First-principles data

crystal & system & theory & remark & thermodynamic threshold energy at 0 K [eV] \\
\hline
gas-phase dissociative ionization e⁻ + MoCpF → MoCp + F⁺ + 2 e⁻ & - & r2SCAN-D4//ωB97X-D3(BJ) & not checked against measurements & 24.00 \\
the gas-phase dissociative electron attachment e⁻ + SiBr(NMe2)3 → Si(NMe2)3 + Br⁻ & - & ωB97M-V//ωB97X-D3(BJ) & not checked against measurements & 1.18 \\
gas-phase dissociative electron attachment e⁻ + SnMe2Br2 → SnMe2Br + Br⁻ & - & B2GP-PLYP-D3(BJ)//ωB97X-D3(BJ) & not checked against measurements & 0.24 \\
gas-phase dissociative ionization e⁻ + BH(NHMe)2 → B(NHMe)2 + H⁺ + 2 e⁻ & - & CCSD(T)//ωB97X-D3(BJ) & not checked against measurements & 18.19 \\
gas-phase dissociative ionization e⁻ + WOF4(OMe2) → WOF4 + Me2O⁺ + 2 e⁻ & - & PBE0-D3(BJ)//ωB97X-D3(BJ) & not checked against measurements & 10.41 \\
gas-phase dissociative ionization e⁻ + Ru(PhEt)(dmbd) → Ru(dmbd)⁺ + PhEt + 2 e⁻ & PhEt: ethylbenzene, dmbd: 2,3-dimethylbutadiene & B2GP-PLYP-D3(BJ)//ωB97X-D3(BJ) & not checked against measurements & 9.75 \\
gas-phase dissociative ionization e⁻ + GeMe2(NH2)2 → GeMe2(NH2)⁺ + NH2 + 2 e⁻ & - & PBE0-D3(BJ)//ωB97X-D3(BJ) & not checked against measurements & 9.54 \\
the gas-phase dissociative electron attachment e⁻ + Hacac → CH3C(O)CHC(CH2)OH + H⁻ & parent molecule: acetylacetone (enol) & CCSD(T)//ωB97X-D3(BJ) & not checked against measurements & 3.18 \\
gas-phase dissociative ionization e⁻ + InCl2(NMe2) → InCl2 + NMe2⁺ + 2 e⁻ & - & B2GP-PLYP-D3(BJ)//ωB97X-D3(BJ) & not checked against measurements; a ground state's spin is unsure; the ion is taken intact, though it has a lower isomer & 11.21 \\
reaction InHCl₂(g) + e⁻ → InCl₂⁺(g) + H(g) + 2e⁻ & - & PBE0-D3(BJ)//ωB97X-D3(BJ) & not checked against measurements & 10.85 \\
gas-phase dissociative electron attachment e⁻ + HfCpMe2 → HfMe2⁻ + Cp & - & r2SCAN-D4//ωB97X-D3(BJ) & not checked against measurements & 4.00 \\
gas-phase dissociative ionization e⁻ + PH2(SiMe3) → PH(SiMe3)⁺ (rearranged) + H + 2 e⁻ & - & PBE0-D3(BJ)//ωB97X-D3(BJ) & not checked against measurements & 10.47 \\
gas-phase dissociative ionization e⁻ + Mn(MeCp)(CO)3 → Mn(CO)3 + MeCp⁺ + 2 e⁻ & - & r2SCAN-D4//ωB97X-D3(BJ) & the double hybrid and the other functionals disagree; a ground state's spin is unsure & 12.65 \\
the gas-phase dissociative ionization e⁻ + AsH(NMe2) → As(NMe2)⁺ + H + 2 e⁻ & - & ωB97M-V//ωB97X-D3(BJ) & not checked against measurements & 9.75 \\
dissociative electron ionisation of an isolated SiH₂FBr molecule giving neutral SiHFBr, H⁺ and 2 outgoing electrons & - & B2GP-PLYP-D3(BJ)//ωB97X-D3(BJ) & not checked against measurements & 17.43 \\
O-loss channel forming CrO⁻ in DEA to gaseous CrO₂ & - & PBE0-D3(BJ)//ωB97X-D3(BJ) & not checked against measurements; a ground state's spin is unsure & 3.78 \\
gas-phase dissociative electron attachment e⁻ + MgEt2 → MgEt + C2H5⁻ & - & r2SCAN-D4//ωB97X-D3(BJ) & not checked against measurements & 2.46 \\
gas-phase ion-pair formation e⁻ + GeHMeCl → GeHCl⁻ + CH3⁺ + e⁻ & - & B2GP-PLYP-D3(BJ)//ωB97X-D3(BJ) & not checked against measurements & 10.28 \\
gas-phase DEA reaction AsO₂I + e⁻ → AsO₂ + I⁻ & - & ωB97M-V//ωB97X-D3(BJ) & not checked against measurements & -1.52 \\
gas-phase dissociative electron attachment e⁻ + Mg(OMe)2 → Mg(OMe) + OCH3⁻ & - & CCSD(T)//ωB97X-D3(BJ) & not checked against measurements & 2.63 \\
gas-phase ion-pair formation e⁻ + GeMe2(NH2) → GeMe2⁺ + NH2⁻ + e⁻ & - & r2SCAN-D4//ωB97X-D3(BJ) & not checked against measurements & 9.78 \\
reaction InBr₃(CO)(g) + e⁻ → InBr₂(CO)⁺(g) + Br(g) + 2e⁻ & - & PBE0-D3(BJ)//ωB97X-D3(BJ) & not checked against measurements & 10.69 \\
gas-phase ion-pair formation e⁻ + iPrNH2 → (CH3)2CNH2⁺ + H⁻ + e⁻ & parent molecule: isopropylamine & CCSD(T)//ωB97X-D3(BJ) & not checked against measurements & 8.42 \\
the gas-phase dissociative ionization e⁻ + FeOBr → FeBr + O⁺ + 2 e⁻ & - & PBE0-D3(BJ)//ωB97X-D3(BJ) & not checked against measurements; a ground state's spin is unsure & 18.29 \\